Calculated properties

| Crystal | Space group | Functional | Result |
|---|---|---|---|
| KNa(O₂)₃ | #2 | r²SCAN | band gap pressure coefficient -36.2 meV/GPa; calculated hydrostatic deformation potential of the gap (dE_g/dlnV) 0.77 eV; calculated logarithmic volume derivative of the minimum direct bandgap 0.47 eV; fractional change in magnetic moment per fractional change in volume 0.13; K 21.2 GPa |
| orthorhombic SiP₂ | #62 | r2SCAN+rVV10 | C44 10.9 GPa; C55 16.9 GPa; C66 46.2 GPa |
| Y₄Te₃Se | #166 | r2SCAN+rVV10 | average partial charge on yttrium by Bader partitioning 1.63 e; average partial charge on tellurium by Bader partitioning -1.58 e; average partial charge on selenium by Bader partitioning -1.79 e |
| Cr₂CoIr | #25 | r²SCAN | Co-projected spin moment magnitude from a calculation with spin-orbit coupling 1.31 μB |